Simulation summary

orthorhombic Sr₃Ag₄Ga₄(101) slab (Immm) / r2SCAN / surface formation energy 0.78 J m⁻²